First-principles data

When Ag₂Zn [I4/mmm] is calculated with r²SCAN, the Ag 4d contribution to N(E_F) in states per eV per Ag atom is 0.041 and the Zn 3d contribution to N(E_F) in states per eV per Zn atom is 0.005. When Al₄LaLuNi₂ [Amm2] is calculated with r²SCAN, the La 5d contribution to N(E_F) in states per eV per La atom is 0.88, the La 4f contribution to N(E_F) in states per eV per La atom is 0.059, the Lu 5d contribution to N(E_F) in states per eV per Lu atom is 0.61, the Lu 4f contribution to N(E_F) in states per eV per Lu atom is 0.001, the Ni 3d contribution to N(E_F) in states per eV per Ni atom is 0.27 and the Al 3p contribution to N(E_F) in states per eV per Al atom is 0.34. When Sc7Pt2Se2 [Imm2] is calculated with r²SCAN, the Sc 3d contribution to N(E_F) in states per eV per Sc atom is 0.92, the Pt 5d contribution to N(E_F) in states per eV per Pt atom is 0.12 and the Se 4p contribution to N(E_F) in states per eV per Se atom is 0.031. When La₅P₂Si₂ [Cmce] is calculated with r2SCAN+rVV10, the La 5d contribution to N(E_F) in states per eV per La atom is 1.22, the La 4f contribution to N(E_F) in states per eV per La atom is 0.093, the Si 3p contribution to N(E_F) in states per eV per Si atom is 0.21 and the P 3p contribution to N(E_F) in states per eV per P atom is 0.083. We ran r²SCAN on BaCo₂P₂ [I4/mmm] and found that its Ba 5d contribution to N(E_F) in states per eV per Ba atom is 0.36, its Co 3d contribution to N(E_F) in states per eV per Co atom is 0.59 and its P 3p contribution to N(E_F) in states per eV per P atom is 0.31. We ran r²SCAN on Nb₃NiSe₆ [P6₃22] and found that its Ni 3d contribution to N(E_F) in states per eV per Ni atom is 0.27, its Nb 4d contribution to N(E_F) in states per eV per Nb atom is 0.76 and its Se 4p contribution to N(E_F) in states per eV per Se atom is 0.11. We ran r²SCAN on Ag2Ga4Al3 [P-1] and found that its Ag 4d contribution to N(E_F) in states per eV per Ag atom is 0.060, its Ga 4s contribution to N(E_F) in states per eV per Ga atom is 0.10, its Ga 4p contribution to N(E_F) in states per eV per Ga atom is 0.23 and its Al 3p contribution to N(E_F) in states per eV per Al atom is 0.24. When Bi₃PZr₅ [P6₃/mcm] is calculated with r²SCAN, the Zr 4d contribution to N(E_F) in states per eV per Zr atom is 1.06, the Bi 6s contribution to N(E_F) in states per eV per Bi atom is 0.039, the Bi 6p contribution to N(E_F) in states per eV per Bi atom is 0.15 and the P 3p contribution to N(E_F) in states per eV per P atom is 0.20. When B₄V₂Zr [Immm] is calculated with r²SCAN, the Zr 4d contribution to N(E_F) in states per eV per Zr atom is 0.14, the V 3d contribution to N(E_F) in states per eV per V atom is 0.50 and the B 2p contribution to N(E_F) in states per eV per B atom is 0.044. We ran r²SCAN on HfInRu₂ [P4/mmm] and found that its Ru 4d contribution to N(E_F) in states per eV per Ru atom is 0.61, its Hf 5d contribution to N(E_F) in states per eV per Hf atom is 0.39, its In 5s contribution to N(E_F) in states per eV per In atom is 0.012 and its In 5p contribution to N(E_F) in states per eV per In atom is 0.17. We ran r²SCAN on FeNiAs6 [C2/m] and found that its Fe 3d contribution to N(E_F) in states per eV per Fe atom is 0.018, its Ni 3d contribution to N(E_F) in states per eV per Ni atom is 0.026, its As 4s contribution to N(E_F) in states per eV per As atom is 0.002 and its As 4p contribution to N(E_F) in states per eV per As atom is 0.006. We ran r2SCAN+rVV10 on Bi₃Ir [Im3̄] and found that its Ir 5d contribution to N(E_F) in states per eV per Ir atom is 0.022, its Bi 6s contribution to N(E_F) in states per eV per Bi atom is 0.002 and its Bi 6p contribution to N(E_F) in states per eV per Bi atom is 0.046. When Ca₂Ge₃NiPt₄ [P4̄m2] is calculated with r²SCAN, the Ca 3d contribution to N(E_F) in states per eV per Ca atom is 0.29, the Ni 3d contribution to N(E_F) in states per eV per Ni atom is 1.35, the Pt 5d contribution to N(E_F) in states per eV per Pt atom is 0.48, the Ge 4s contribution to N(E_F) in states per eV per Ge atom is 0.043 and the Ge 4p contribution to N(E_F) in states per eV per Ge atom is 0.53. We ran r²SCAN on Ag₂Ca₄Pd₃ [C2/m] and found that its Ca 3d contribution to N(E_F) in states per eV per Ca atom is 0.35, its Pd 4d contribution to N(E_F) in states per eV per Pd atom is 0.12 and its Ag 4d contribution to N(E_F) in states per eV per Ag atom is 0.029. When Co₃Ge₄RuSr₂ [P4̄m2] is calculated with r²SCAN, the Sr 4d contribution to N(E_F) in states per eV per Sr atom is 0.20, the Co 3d contribution to N(E_F) in states per eV per Co atom is 0.46, the Ru 4d contribution to N(E_F) in states per eV per Ru atom is 0.57, the Ge 4s contribution to N(E_F) in states per eV per Ge atom is 0.031 and the Ge 4p contribution to N(E_F) in states per eV per Ge atom is 0.21. When Mo₅V₄W [P4/mmm] is calculated with r²SCAN, the V 3d contribution to N(E_F) in states per eV per V atom is 0.53, the W 5d contribution to N(E_F) in states per eV per W atom is 0.26 and the Mo 4d contribution to N(E_F) in states per eV per Mo atom is 0.40. We ran r²SCAN on Co₂Y₂Zn [C2/c] and found that its Y 4d contribution to N(E_F) in states per eV per Y atom is 0.44, its Co 3d contribution to N(E_F) in states per eV per Co atom is 0.48 and its Zn 3d contribution to N(E_F) in states per eV per Zn atom is 0.006. When GaLaNiPRh [P4/nmm] is calculated with r²SCAN, the La 5d contribution to N(E_F) in states per eV per La atom is 0.62, the La 4f contribution to N(E_F) in states per eV per La atom is 0.072, the Ni 3d contribution to N(E_F) in states per eV per Ni atom is 0.49, the Rh 4d contribution to N(E_F) in states per eV per Rh atom is 0.76, the Ga 4s contribution to N(E_F) in states per eV per Ga atom is 0.024 and the Ga 4p contribution to N(E_F) in states per eV per Ga atom is 0.36. When Au₂CaZn₂ [I4/mmm] is calculated with r²SCAN, the Ca 3d contribution to N(E_F) in states per eV per Ca atom is 0.53, the Au 5d contribution to N(E_F) in states per eV per Au atom is 0.055 and the Zn 3d contribution to N(E_F) in states per eV per Zn atom is 0.005. When Hf₇Sc [Immm] is calculated with r²SCAN, the Sc 3d contribution to N(E_F) in states per eV per Sc atom is 0.44 and the Hf 5d contribution to N(E_F) in states per eV per Hf atom is 0.35. We ran r²SCAN on AuCaInY [P4mm] and found that its Ca 3d contribution to N(E_F) in states per eV per Ca atom is 0.33, its Y 4d contribution to N(E_F) in states per eV per Y atom is 0.78, its Au 5d contribution to N(E_F) in states per eV per Au atom is 0.078, its In 5s contribution to N(E_F) in states per eV per In atom is 0.054 and its In 5p contribution to N(E_F) in states per eV per In atom is 0.52. When Au₆InY [Pmm2] is calculated with r²SCAN, the Y 4d contribution to N(E_F) in states per eV per Y atom is 0.55, the Au 5d contribution to N(E_F) in states per eV per Au atom is 0.070, the In 5s contribution to N(E_F) in states per eV per In atom is 0.16 and the In 5p contribution to N(E_F) in states per eV per In atom is 0.31. We ran r²SCAN on Co₄InSc [P6₃mc] and found that its Sc 3d contribution to N(E_F) in states per eV per Sc atom is 0.45, its Co 3d contribution to N(E_F) in states per eV per Co atom is 1.13, its In 5s contribution to N(E_F) in states per eV per In atom is 0.022 and its In 5p contribution to N(E_F) in states per eV per In atom is 0.50. We ran r²SCAN on CoGa₂Gd [Cmmm] and found that its Gd 5d contribution to N(E_F) in states per eV per Gd atom is 0.58, its Gd 4f contribution to N(E_F) in states per eV per Gd atom is 0.035, its Co 3d contribution to N(E_F) in states per eV per Co atom is 0.84, its Ga 4s contribution to N(E_F) in states per eV per Ga atom is 0.012 and its Ga 4p contribution to N(E_F) in states per eV per Ga atom is 0.34. We ran r²SCAN on MgAg7In4 [P-1] and found that its Ag 4d contribution to N(E_F) in states per eV per Ag atom is 0.035, its In 5s contribution to N(E_F) in states per eV per In atom is 0.072 and its In 5p contribution to N(E_F) in states per eV per In atom is 0.32. We ran r²SCAN on Au₉MgMn₂ [P4/mmm] and found that its Mn 3d contribution to N(E_F) in states per eV per Mn atom is 0.30 and its Au 5d contribution to N(E_F) in states per eV per Au atom is 0.10. We ran r²SCAN on Sc3Cu2In4 [C2/m] and found that its Sc 3d contribution to N(E_F) in states per eV per Sc atom is 0.92, its Cu 3d contribution to N(E_F) in states per eV per Cu atom is 0.12, its In 5s contribution to N(E_F) in states per eV per In atom is 0.023 and its In 5p contribution to N(E_F) in states per eV per In atom is 0.31. When CuPdSrZn [R3m] is calculated with r²SCAN, the Sr 4d contribution to N(E_F) in states per eV per Sr atom is 0.50, the Pd 4d contribution to N(E_F) in states per eV per Pd atom is 0.16, the Cu 3d contribution to N(E_F) in states per eV per Cu atom is 0.078 and the Zn 3d contribution to N(E_F) in states per eV per Zn atom is 0.011. When Y2Co3Si5 [Ibam] is calculated with r²SCAN, the Y 4d contribution to N(E_F) in states per eV per Y atom is 0.46, the Co 3d contribution to N(E_F) in states per eV per Co atom is 0.70 and the Si 3p contribution to N(E_F) in states per eV per Si atom is 0.22. We ran r²SCAN on Cu₂PtRh [C2/m] and found that its Rh 4d contribution to N(E_F) in states per eV per Rh atom is 1.76, its Pt 5d contribution to N(E_F) in states per eV per Pt atom is 0.71 and its Cu 3d contribution to N(E_F) in states per eV per Cu atom is 0.37. When Nb4Ge2C [Pbam] is calculated with r²SCAN, the Nb 4d contribution to N(E_F) in states per eV per Nb atom is 0.66, the Ge 4s contribution to N(E_F) in states per eV per Ge atom is 0.007, the Ge 4p contribution to N(E_F) in states per eV per Ge atom is 0.12 and the C 2p contribution to N(E_F) in states per eV per C atom is 0.042. When HfMg₂N₄Ta [P2/m] is calculated with r²SCAN, the Hf 5d contribution to N(E_F) in states per eV per Hf atom is 0.29, the Ta 5d contribution to N(E_F) in states per eV per Ta atom is 0.78 and the N 2p contribution to N(E_F) in states per eV per N atom is 0.10.